Simulation summary

We ran HSE06 on CSi5 (C222, No. 21) (+4.5% (010) biaxial strain, out-of-plane dimension fixed) and found that its calculated energy band gap is 0.6 eV.
We ran HSE06 on K2AuCuSe2 (C2/m) (-1.5% biaxial strain in the (010) plane) and found that its calculated energy band gap is 2.3 eV.
We ran DD-PBE0 on Al4As3Sb (I-42m) and found that its calculated energy band gap is 1.6 eV.
When Sc3As2Se (P-3m1, No. 164) is calculated with PBEsol, the calculated energy band gap is 0.0 eV.
When InAlSe3 (Cmc2_1, No. 36) (+1.5% (010) biaxial strain) is calculated with rev-vdW-DF2, the calculated energy band gap is 0.7 eV.
When Ca2PdGa3Al4 (P-4m2, No. 115) is calculated with PBEsol, the calculated energy band gap is 0.0 eV.
When GeSb2SeTe3 (Pm, No. 6) is calculated with HSE06, the calculated energy band gap is 0.4 eV.
We ran GW (G₀W₀@r2SCAN) on Rb2SBr4 (I4/mmm) (+1.5% shear strain between [100] and [001]) and found that its calculated energy band gap is 4.4 eV.
When LiCuAg3Zn4 (Imm2, No. 44) (+1.5% (010) biaxial strain) is calculated with HSE06, the calculated energy band gap is 0.0 eV.
We ran r2SCAN on Sn3Ge12Si (R3m, No. 160) (+1.6% (0001) biaxial strain, out-of-plane dimension fixed) and found that its calculated energy band gap is 0.0 eV.
When ZrSiS4 (I4_1/amd, No. 141) (at 2 GPa) is calculated with PBEsol0, the calculated energy band gap is 3.2 eV.
We ran HSE06 on BeAg2SnTe4 (C2, No. 5) and found that its calculated energy band gap is 1.1 eV.
When Pb3CdSnS5 (R3m, No. 160) is calculated with r2SCANh, the calculated energy band gap is 0.9 eV.
Experiment gives unstrained Bi2S3 (orthorhombic, Pnma) a band gap of 1.25 eV. We ran r2SCAN on Bi2S3 (P21/m) (on the lattice of Bi2Se3) and found that its calculated energy band gap is 1.4 eV.
When Sr2Mn4PbSi3 (Amm2, No. 38) (cell parameters taken from Sr2Mn4Si3Ge) is calculated with HSE06, the calculated energy band gap is 0.0 eV.
When InScZnO4 (R3m, No. 160) (+2% (0001) biaxial strain) is calculated with HSE06, the calculated energy band gap is 3.3 eV.